## amorphous HfO2 surface with an OH density of 6.7 nm⁻², H2O adsorbed on a full inhibitor layer of isopropanol (bound by iPrOH + OH* → C3H7O* + H2O; 5.0 per nm²), 1.19 nm² cell
transition-state theory on HSE06-D3(BJ)//r2SCAN+rVV10 results
remark: r2SCAN+rVV10 missed its lab check on layers' densities and losses; one patch of a glass that a learned potential made
Arrhenius activation energy of molecular desorption (250 °C): 0.60 eV
log10 of the rate constant of molecular desorption in s⁻¹ (150 °C): 9.4
log10 of the rate constant of molecular desorption in s⁻¹ (250 °C): 10.8
log10 of the rate constant of molecular desorption in s⁻¹ (350 °C): 11.7
log10 of the rate constant of molecular desorption in s⁻¹ (450 °C): 12.4